Computed values

Q: What does r2SCAN+D3(BJ) give for NaLi2Sc6Nb3N12 (Fmm2, no. 42)?
A: The hole eff. mass (directional harmonic avg.) is 1.196 m_0, the maximum zone-centre vibrational frequency of the computational cell is 783.9 cm-1 and the mixing energy relative to LiSc2NbN4 and NaSc2NbN4 in the Fmm2 structure is -0.252 meV per atom.

Task: estimate the r2SCAN result for Be2HgZnSeTe3 (Pmm2).
Answer: hole eff. mass (directional harmonic avg.) 0.266 m_0, Voigt–Reuss–Hill shear modulus 28.18 GPa, Hill-averaged Young's modulus 72.21 GPa, maximum zone-centre vibrational frequency of the computational cell 472.1 cm-1, mixing energy relative to Hg3ZnSeTe3 and Be3ZnSeTe3 in the Pmm2 structure 24.22 meV per atom and ν (Hill average) 0.281

Task: estimate the MS2 result for CsLiCdTe2 (I-4m2).
Answer: hole eff. mass (directional harmonic avg.) 0.521 m_0

Q: What does r2SCAN+D3(BJ) give for MgZn3SeTe3 (Cm)?
A: The hole eff. mass (directional harmonic avg.) is 0.329 m_0.

Q: What does PBEsol+D3(BJ) give for Ba3AsPS8 (P3m1, no. 156) (remark: doubtful)?
A: The hole eff. mass (directional harmonic avg.) is 0.582 m_0.

Task: estimate the r2SCAN result for LaYTa2O8 (C2, no. 5).
Answer: hole eff. mass (directional harmonic avg.) 1.982 m_0, Voigt–Reuss–Hill shear modulus 68.36 GPa, Hill-averaged Young's modulus 178.2 GPa, mixing energy relative to YTaO4 and LaTaO4 in the C2/c structure 13.22 meV per atom, ν (Hill average) 0.303 and v_L (polycrystal) 5.643 km/s

Q: What does r2SCAN give for ordered Sr2Mg0.5Zn0.5As2 (Cm, no. 8)?
A: The hole eff. mass (directional harmonic avg.) is 0.354 m_0.

Q: What does PBEsol give for Ga2TeSe2 (P1, no. 1)?
A: The hole eff. mass (directional harmonic avg.) is 0.264 m_0 and the mixing energy relative to Ga2Se3 and Ga2Te3 in the Cc structure is 8.729 meV per atom.